Within r²SCAN, AgScSnTe3 [Cmcm] is found to have a r2SCAN band gap before spin-orbit correction of 0.20 eV.